Computed values

| Formula | Space group | Theory | Result |
|---|---|---|---|
| SrRh5Sb3 | Cmcm | r2SCAN | average Bader charge of Sr 1.46 e; average Bader charge of Rh -0.47 e; average Bader charge of Sb 0.29 e |
| LiRhTeO₆ | P-31c | r2SCAN | cell volume per atom 11.5 Å³ per atom |